First-principles data

DFT (r2SCAN) gives the 90° Lomer dislocation in ZnTe (space group F$\bar{4}$3m, No. 216) (1/2⟨110⟩(001) slip system, line along ⟨110⟩, most stable core structure found, dipole array with a core–core distance of 21 Å) (remark: not checked against measurements; the crystal between the cell's cores is strongly sheared) a θ$_{min}$ at the Zn core of 81 degrees, an upper limit of the bond-angle range at the Zn core of 140 degrees, a lower bound of the signed atomic volume change (Voronoi, vs. bulk) at the zinc core of -8.4 % and a maximum change in atomic Voronoi volume relative to bulk at the Zn core of 21.8 %.